First-principles data

According to HSE06, interstitial H in InGaZnO4 (space group P2/m) (with its cations ordered, in its lowest form at each charge) (remark: not checked against measurements) has a min eig(Pij), elastic dipole tensor, q = +1, EF − E_VBM = 0 (positive for expansion) of 1.3 eV, a P2 (principal elastic dipole components ordered P1 ≤ P2 ≤ P3, positive = expansive), q = +1, EF = E_VBM of 4.4 eV and a largest principal elastic dipole component, q = +1, Fermi level referenced to and set at the VBM (positive sign for lattice dilation) of 9.9 eV. According to transition-state theory on HSE06-D3(BJ)//r2SCAN+rVV10, the etch step (*O)3SiF + CF4(g) → (*O)2SiF2 + *OCF3 (CF4 breaking the Si-O back bond) on α-cristobalite SiO2(101) with 4.9 single silanols per nm² (1.63 nm² cell) (remark: r2SCAN+rVV10 missed its lab check on barriers) has a log10 reaction rate (s⁻¹ per free site, from gas, 1 Torr, 25 °C) of -58.8, a log10 reaction rate (s⁻¹ per free site, from gas, 1 Torr, 250 °C) of -32.7, a log10 reaction rate (s⁻¹ per free site, from gas, 1 Torr, 600 °C) of -18.6, a log10 of the forward rate constant (s⁻¹) at 25 °C, starting from the adsorbed reactant of -50.7 and a log10 of the forward rate constant (s⁻¹) at 250 °C, starting from the adsorbed reactant of -23.9.